DFT results

1. 4H hexagonal silver(0001), 4.7-Å-thick slab: MS2 (remark: doubtful: it includes the strain energy of another functional's geometry) surface energy 1.0 J/m² [measured: Ag (Fm-3m): mean surface energy = 1.086 J/m²]
2. In3AsSb2 [P-3m1], (11-20) surface, 4.1 Å film: DFT (PBEsol) surface energy 0.4 J/m²
3. In₃P₂As(010) [Imm2, orthorhombic], 6.3-Å-thick slab: PW91 (remark: doubtful: it includes the strain energy of another functional's geometry) surface energy 0.7 J/m²
4. K2PdAs2 [Cmcm], (100) surface, 9.9 Å film: r2SCAN meta-GGA (remark: doubtful: it includes the strain energy of another functional's geometry) surface energy 0.4 J/m²
5. Ag2CuAl [I-4m2], (100) surface, 3.8 Å film: PET-OMat-S (machine-learned potential) surface energy 1.0 J/m²
6. Ni3Sn2 [Pnma], (001) surface, 12.3 Å film: r2SCAN meta-GGA surface energy 1.3 J/m²
7. MgZn₂S₂Se(100) [I4̄m2, tetragonal], 6.0-Å-thick slab: PBE+D3(BJ) (remark: doubtful: it includes the strain energy of another functional's geometry) surface energy 0.7 J/m²
8. NaCl-type hafnium carbide(110), 8.1-Å-thick slab: DFT (PBE) (remark: doubtful: it includes the strain energy of another functional's geometry) surface energy 3.7 J/m² [measured: HfC (phase not stated): mean surface energy = 1.825 J/m² (1773 K, multiphase equilibrium)]
9. MgCdZn₂Te₄(010) [Cm, monoclinic], 9.0-Å-thick slab: SevenNet-l3i5 (machine-learned potential) surface energy 0.2 J/m²
10. HfNbO₄(001) [P2₁/c, monoclinic], 10.6-Å-thick slab: DFT (PBE) surface energy 1.1 J/m²
11. brannerite-type cadmium metavanadate(010) [C2/m, monoclinic], 7.1-Å-thick slab: PET-OMat-S (machine-learned potential) surface energy 0.6 J/m²
12. PbSnSe₂(112̄0) [R3̄m, rhombohedral], 13.0-Å-thick slab: DFT (PBE) surface energy 0.2 J/m²
13. tantalum pentoxide(010) [Cmmm, orthorhombic], 6.5-Å-thick slab: BLYP (remark: doubtful: it includes the strain energy of another functional's geometry) surface energy 0.5 J/m²
14. LaRu₂As₂(100) [I4/mmm, tetragonal], 4.2-Å-thick slab: r2SCAN meta-GGA surface energy 1.3 J/m²
15. Ti2CN [P4/mmm], (110) surface, 6.4 Å film: DFT (PBE) surface energy 1.4 J/m²
16. CoCu₃(110) [Pmmm, orthorhombic], 8.1-Å-thick slab: PET-OMat-S (machine-learned potential) surface energy 1.6 J/m²
17. Zr₂CN(110) [P4/mmm, tetragonal], 9.2-Å-thick slab: DFT (PBEsol) surface energy 1.6 J/m²
18. Heusler Co2MnSi [Fm-3m], (110) surface, 5.9 Å film: r2SCAN meta-GGA (remark: doubtful: it includes the strain energy of another functional's geometry) surface energy 2.5 J/m²
19. NiFe(112̄0) [P6̄m2, hexagonal], 4.9-Å-thick slab: r2SCAN+rVV10 (remark: doubtful: it includes the strain energy of another functional's geometry) surface energy 2.5 J/m²
20. Mg2Cu3Si [P63/mmc], (10-10) surface, 4.3 Å film: AM05 (remark: doubtful: it includes the strain energy of another functional's geometry) surface energy 1.6 J/m²
21. NbCo3 [P63/mmc], (0001) surface, 4.1 Å film: rSCAN (remark: doubtful: it includes the strain energy of another functional's geometry) surface energy 2.8 J/m²
22. Na₃I₂Br(112̄0) [P6̄m2, hexagonal], 8.6-Å-thick slab: DFT (PBEsol) surface energy 0.2 J/m²
23. Sr2HfZrO6 [I4/m], (100) surface, 11.6 Å film: r2SCAN meta-GGA (remark: doubtful: it includes the strain energy of another functional's geometry) surface energy 1.3 J/m²
24. α-arsenic telluride(100), 13.9-Å-thick slab: DFT (PBEsol) (remark: doubtful: it includes the strain energy of another functional's geometry) surface energy 0.1 J/m²